Computed values

pristine (100) surface of TiN, reaction [C6H9]* + RuO4 → [C6H9]O2RuO2* at a full inhibitor layer of 1-hexyne (bound by BuCCH → C6H9* + ½ H2; 5.6 per nm²), less one molecule per cell,, 1.78 nm² surface unit cell; optB88-vdW//r²SCAN+rVV10 (remark: not checked against measurements; an unconfirmed saddle; its electronic state is in doubt; other bonds change too); transition-state energy (relative to the separated reactants): -4.03 eV